Simulation summary

bare α-MoO3(010), ligand transfer O* + PF5 → O-PF4* + F*, which hands F to a top Mo atom (originally bonded to 6 O), 1.29 nm² cell
functional: r²SCAN+rVV10
remark: not checked against measurements; the ligand ends on another atom; the slab may be too thin
reaction energy (from the separated reactants to the product): 0.38 eV

rutile SnO2(110), hydroxylated with 4.7 terminal OH/nm² and 4.7 bridging OH/nm², reaction O-H* + O-SnCl3* → (O)2SnCl2* + HCl (later ligand exchange; following O-H* + SnCl4 → O-SnCl3* + HCl; the grafted Sn is bonded to one O and one OH of the surface), surface supercell of 1.29 nm²
functional: RPBE//r²SCAN+rVV10
remark: not checked against measurements; sensitive to the slab's thickness
reaction energy (to the separated products): 0.80 eV
reaction energy (to the adsorbed products, before desorption): 0.73 eV
desorption energy of the gaseous product: 0.07 eV

dissociation of H from adsorbed SiH2OC(CF3)(CHC(CF3)(O)), leaving SiHOC(CF3)(CHC(CF3)(O))* with H* also adsorbed, at Ir(100)
functional: r²SCAN+rVV10//rev-vdW-DF2
remark: not checked against measurements
reaction energy (each species adsorbed separately): -1.34 eV

decomposition of chemisorbed or physisorbed AlClF to surface-bound AlF and Cl on Al/Ru-terminated RuAl(110)
functional: RPBE//rev-vdW-DF2
remark: this method puts whole depositions too far uphill
reaction energy (each species adsorbed separately): -0.02 eV